First-principles data

formula & space group & case & method & remark & result \\
\hline
Ga$_2$NiRh$_3$ & P$\bar{3}$m1 & - & r2SCAN & - & N(E) within ~0.2 eV of E$_F$ 0.502 states/eV per atom; spin polarization near the Fermi level -62.93 %; maximum local spin moment 1.019 Bohr magnetons \\
AuIr$_3$Y$_4$ & P4/mmm & uniaxial strain ∥ [100]: +2% & PBEsol & doubtful & N(E) within ~0.2 eV of E$_F$ 0.464 states/eV per atom \\
Zn$_5$RuSc & P4/mmm & under biaxial strain of -1.2% in the (001) plane & r2SCAN+D3(BJ)-ATM & - & N(E) within ~0.2 eV of E$_F$ 0.549 states/eV per atom; strain energy E$_s$ 1.426 meV per atom; mean biaxial stress (tension positive) -0.978 GPa \\
NiVSi$_3$ & P2/m & - & PBEsol & - & N(E) within ~0.2 eV of E$_F$ 0.544 states/eV per atom; spin polarization near the Fermi level 47.10 %; maximum local spin moment 1.040 Bohr magnetons \\